Calculated properties

monoclinic zirconium(III) chloride (space group C2/m, monoclinic) was studied in DFT-HSE06, where its computed band-gap energy equals 1.18 eV.